am-InGaZnO<sub>4</sub>, O atom (bonded to 1 In, 1 Ga and 2 Zn; 3.72 Å from the defect) at interstitial H (charge -1; as H on metal; nearest metals Ga at 1.6 Å, Ga at 2.6 Å, In at 2.7 Å, Zn at 2.9 Å and Ga at 3.0 Å) by LAK on r²SCAN geometries (remark: such values missed their lab check; a learned potential made the glass; usually not the lowest form at this charge) -> quadrupole coupling C_Q of ¹⁷O 1.20 MHz